Calculated properties

Formula, Case, Functional, Remark, "F passivation (binding) energy vs. interstitial F at 4.7 Å depth in amorphous Si3N4, EF − EV = 0 in GaN, positive if bound [eV]"
"nitrogen dangling bond with two Si neighbours and one Ga neighbour plus an added F atom, near the interface of Si3N4 grown on the polar faces of GaN", "1.4 Å into the amorphous Si3N4 from interface 1, the Ga face, (0001), of GaN against Si3N4", DFT (r2SCAN), "one site in one model; the carrier is trapped on other atoms nearby; the site was built around H, so may be tight; a lower structure may be missing; not checked against measurements", -0.45